Simulation summary

With ωB97M(2)//PBE0-D3(BJ), we obtain for the gas-phase reaction Ge(NMe2)4 + HF → GeF(NMe2)3 + HNMe2 (remark: not checked against measurements) a ΔH_rxn at 298 K of -58.2 kJ mol⁻¹.
With PBE0-D3(BJ), we obtain for the gas-phase reaction ZnMe(NHEt) → ZnMe(NH2) + C2H4 (remark: not checked against measurements) a ΔH_rxn at 298 K of 74.4 kJ mol⁻¹ and an entropy of reaction at 298 K and 1 bar of 151 J/(mol K).
Calculations on the gas-phase reaction HfCl3(NHtBu) → HfCl3(NH2) + Me2C=CH2 with CCSD(T)//PBE0-D3(BJ) (remark: not checked against measurements) yield a ΔH_rxn at 298 K of 77.7 kJ mol⁻¹.
Calculations on the gas-phase reaction SiF3(NiPr2) → SiF3(NHiPr) + propene with PBE0-D3(BJ) (remark: not checked against measurements) yield a ΔH_rxn at 298 K of 72.0 kJ mol⁻¹ and an entropy of reaction at 298 K and 1 bar of 197 J/(mol K).
With rev-vdW-DF2//PBE0-D3(BJ), we obtain for the gas-phase reaction Al(iPr-amd)(C2H5)2 → Al(CH3CH(CH3)NC(CH2)NCH(CH3)CH3)(C2H5) + C2H6 (iPr-amd: N,N'-diisopropylacetamidinate) (remark: not checked against measurements) a ΔrH(298 K) of 127.2 kJ mol⁻¹.
Calculations on the gas-phase oxidative addition Rh(C2H4)(acac) + NH3 → RhH(C2H4)(acac)(NH2) (acac: acetylacetonate) with PW6B95-D3(BJ)//ωB97X-D3(BJ) (remark: the same calculation in ωB97M-V missed its lab check on transition metals' reaction enthalpies) yield a ΔrH(298 K) of -11.4 kJ mol⁻¹.
With r2SCAN-D4//PBE0-D3(BJ), we obtain for the gas-phase reaction SiMe3(NMe2) + H2O → SiMe3(OH) + HNMe2 (remark: not checked against measurements) a ΔH_rxn at 298 K of -48.5 kJ mol⁻¹.
With r2SCAN-D4//PBE0-D3(BJ), we obtain for the gas-phase reaction SiCl3(NHtBu) → SiCl3(NH2) + Me2C=CH2 (remark: not checked against measurements) a ΔH_rxn at 298 K of 64.6 kJ mol⁻¹.